{"formula": "InGaZnO4 (amorphous, quench rate = 3 K/ps)", "case": "O atom (bonded to 1 Ga and 3 Zn; 3.72 Å from the defect) at interstitial H (charge +1; as a hydroxyl; nearest metals Zn at 2.4 Å, In at 2.6 Å, In at 2.7 Å, In at 2.8 Å and In at 2.8 Å)", "xc": "r2SCAN meta-GGA", "remark": "not checked against measurements; a learned potential made the glass; without the cell's charged background, about 0.2 eV higher per unit of positive charge; with the core hole its sign may differ", "initial-state contribution to the O 1s binding energy shift from the average over O atoms in the defect-free film [eV]": -0.21, "initial-state O 1s core-level shift (CLS) from the same atom's binding energy in the pristine structure [eV]": 0.06}